| formula | space group | system | method | remark | result |
|---|---|---|---|---|---|
| ordered GeTe0.5Se0.5 | Pm | vacant Ge site (Va_Ge), site 1a at 0 0 0 | HSE06 | - | transition level above valence band (0/-1) 0.00 eV; transition level below conduction band (0/-1) 0.20 eV; transition level above valence band (-1/-2) 0.00 eV; transition level below conduction band (-1/-2) 0.20 eV |
| zinc-blende ZnS | - | substitutional Cl impurity at the S site adjacent to a vacant Zn site (Cl_S–Va_Zn) | HSE06 | the host may rearrange around Cl_S–v_Zn(+1) | transition level above valence band (+1/-1) 0.60 eV; transition level below conduction band (+1/-1) 2.77 eV |
| CaAlTaO5 | C2/c | Mn on Ta's site | r²SCAN with HSE06 band edges | - | transition level above valence band (-2/-3) 4.62 eV; transition level below conduction band (-2/-3) 0.92 eV |
| orthorhombic BaCO3 | Pnma | substitutional Y impurity at the Ba site (Y_Ba) | HSE06 | - | transition level above valence band (+1/-1) 4.78 eV; transition level below conduction band (+1/-1) 1.49 eV |
| CuMg2GaSe4 | I-42m | Ga antisite on the Mg site (Ga_Mg) | HSE06 | further charges may be stable | transition level above valence band (+1/0) 2.18 eV; transition level below conduction band (+1/0) 0.03 eV |
| CdZn4Te4Se | Imm2 | Zn vacancy, site 4d at 0 0.4 0.03 | r²SCAN+rVV10 with HSE06 band edges | further charges may be stable | transition level above valence band (-1/-2) 0.69 eV; transition level below conduction band (-1/-2) 1.34 eV |
| TlLaGeSe4 | Pbca | substitutional Sb impurity at the Ge site (Sb_Ge) | r²SCAN+rVV10 with HSE06 band edges | further charges may be stable | transition level above valence band (+1/-1) 1.08 eV; transition level below conduction band (+1/-1) 0.91 eV |
| Ca8AsP3I4 | R-3m | substitutional O impurity at the I site (O_I), site 9d at 0.5 0 0.5 | r²SCAN+rVV10 with HSE06 band edges | further charges may be stable | transition level above valence band (0/-1) 0.62 eV; transition level below conduction band (0/-1) 1.65 eV |
| ordered CdTe0.25Se0.75 | Pmm2 | vacant Cd site (Va_Cd), site 1a at 0 0 0 | HSE06 | - | transition level above valence band (+2/0) 0.32 eV; transition level below conduction band (+2/0) 0.96 eV; transition level above valence band (0/-1) 0.66 eV; transition level below conduction band (0/-1) 0.62 eV; transition level above valence band (-1/-2) 0.70 eV; transition level below conduction band (-1/-2) 0.58 eV |
| Al2Si2O7 | C2/m | Al on Si's site | r²SCAN with HSE06 band edges | The perfect crystal gains by a distortion that a defect or a carrier set off in another calculation, so it is probably unstable at 0 K, and these numbers are for the undistorted form | transition level above valence band (0/-1) 1.98 eV; transition level below conduction band (0/-1) 5.32 eV |
| ordered Ge0.4375Si0.5625 | Pm | substitutional Ga impurity at the Ge site (Ga_Ge), site 1a at 0.63 0 0.63 | DD-RSH-CAM | - | transition level above valence band (0/-1) 0.02 eV; transition level below conduction band (0/-1) 0.90 eV |
| ScVO4 | Cmcm | interstitial H (H_i) | DD-RSH-CAM | - | transition level above valence band (+1/0) 3.24 eV; transition level below conduction band (+1/0) 3.02 eV |
| zinc-blende BeSe | F-43m | substitutional vanadium impurity at the Be site | HSE06 | - | transition level above valence band (+1/0) 1.49 eV; transition level below conduction band (+1/0) 2.00 eV; transition level above valence band (0/-1) 3.45 eV; transition level below conduction band (0/-1) 0.04 eV |
| La2GaN3 | C2/c | substitutional Zr impurity at the La site (Zr_La), site 8f at 0.24 0.21 0.85 | DD-RSH-CAM | further charges may be stable | transition level above valence band (+1/0) 2.55 eV; transition level below conduction band (+1/0) 0.17 eV |
| BaCu2Se2 | Pnma | interstitial H | HSE06 | - | transition level above valence band (+1/0) 0.51 eV; transition level below conduction band (+1/0) 1.18 eV; transition level above valence band (0/-1) 0.66 eV; transition level below conduction band (0/-1) 1.03 eV |
| Sr4RhTaO8 | Cmmm | Rh antisite on the Ta site (Rh_Ta) | HSE06 | further charges may be stable | transition level above valence band (0/-1) 0.48 eV; transition level below conduction band (0/-1) 3.02 eV; transition level above valence band (-1/-2) 1.15 eV; transition level below conduction band (-1/-2) 2.34 eV; transition level above valence band (-2/-3) 3.33 eV; transition level below conduction band (-2/-3) 0.17 eV |
| Li4SrP2 | R-3m | substitutional Mg impurity at the Li site (Mg_Li), site 6c at 0 0 0.14 | r²SCAN with HSE06 band edges | - | transition level above valence band (+1/0) 1.62 eV; transition level below conduction band (+1/0) 0.03 eV |
| 4H-SiC | - | substitutional As impurity at the Si site adjacent to a vacant Si site (As_Si–Va_Si) | r²SCAN | As_Si–v_Si(0) can rearrange into a lower defect; As_Si–v_Si can rearrange into a lower defect | transition level above valence band (0/-1) 1.48 eV |
| PbZrO3 | Pbam | vacant Zr site (Va_Zr) | r²SCAN with HSE06 band edges | further charges may be stable; The perfect crystal gains by a distortion that a defect or a carrier set off in another calculation, so it is probably unstable at 0 K, and these numbers are for the undistorted form | transition level above valence band (+4/-2) 0.57 eV; transition level below conduction band (+4/-2) 3.29 eV; transition level above valence band (-2/-4) 0.76 eV; transition level below conduction band (-2/-4) 3.10 eV |
| LiMg2RuH7 | P63/mmc | Ru antisite on the Mg site (Ru_Mg) | r²SCAN with HSE06 band edges | further charges may be stable | transition level above valence band (+1/0) 1.98 eV; transition level below conduction band (+1/0) 2.57 eV; transition level above valence band (0/-1) 3.22 eV; transition level below conduction band (0/-1) 1.32 eV; transition level above valence band (-1/-2) 3.48 eV; transition level below conduction band (-1/-2) 1.06 eV |
| Al2SiTe | I-42d | B on Si's site | HSE06 | - | transition level above valence band (0/-1) 0.04 eV; transition level below conduction band (0/-1) 1.54 eV |
| CaV2O6 | C2/m | substitutional Ni impurity at the vanadium site (Ni_V) | HSE06 | - | transition level above valence band (-1/-2) 3.57 eV; transition level below conduction band (-1/-2) 0.94 eV |
| ordered In0.25Al0.75As | P-43m | As antisite on the Al site (As_Al) | r²SCAN with HSE06 band edges | - | transition level above valence band (-1/-2) 2.15 eV; transition level below conduction band (-1/-2) 0.03 eV |
| bixbyite In2O3 | - | substitutional C impurity at the O site adjacent to a substitutional Mo impurity at the In site (C_O–Mo_In) | PBE0 | C_O–Mo_In(+6) has rearranged away from the named sites; C_O–Mo_In(+6) may not be converged; the host may rearrange around C_O–Mo_In(+6); a level of C_O–Mo_In may be missing | transition level above valence band (+6/+3) 1.58 eV |